Calculated properties

ScIn2GaO6 (space group R3); vdW-DF; V/N 12.7 Å3/atom
Ag6InSb (space group P-6m2), point defect Cd_Ag (site 1 of 2), site fraction 1/18; r²SCAN; unit-cell parameter a 6.093 angstrom; c 4.762 angstrom; average distance from the impurity site to the 12 nearest atoms 3.034 angstrom; volume change per atom 1.054 %
HfIr3B4 (space group P63/m), neutral point defect B_Ir, 32-atom supercell, elemental reference states; PBEsol; E_f 2.80 eV
Ag2Ga2SSe3(100) (space group C2), film 5.4 angstroms in thickness; PBEsol; EA 4.67 eV
Ni6Zn8Ga(0001) (space group R-3), film 9.7 angstroms in thickness; HSE12s; WF 3.98 eV
NbMo2(110) (space group I4/mmm), film 13.4 angstroms in thickness; HISS; average DOS within approximately ±0.2 eV of the Fermi level 0.535 states/eV per atom
Ag3CuAl2(110) (space group P4mm), film 8.6 angstroms in thickness; r²SCAN; surface energy 1.05 J m-2
Bi2PoSe2 (space group R3m), 2D sheet, 3-layer slab; optB86b-vdW (remark: doubtful); WF 6.09 eV
Sr2LaRh4Sb3 (space group C222), point defect Co_Rh (site 1 of 3), site fraction 1/12; r²SCAN; average DOS within approximately ±0.4 eV of the Fermi level 0.541 states/eV per atom; spin polarisation in the vicinity of the Fermi level 1.43 %; net spin magnetic moment per cell 1.991 μB; largest atomic spin magnetic moment 1.481 μB
Ag3Al5 (space group P-4m2), point defect Pd_Ag (next to 4 Ag and 8 Al), site fraction 1/12; r²SCAN; energy of substitution -1.54 eV
Sb2AsS2 (space group C2/m), point defect Zn_S (3-fold site), 8.33% Zn-doped; rVV10; average DOS within approximately ±0.4 eV of the Fermi level 0.154 states/eV per atom
CrAlSe3 (space group Cmc21); HSE06; largest atomic spin magnetic moment 3.177 μB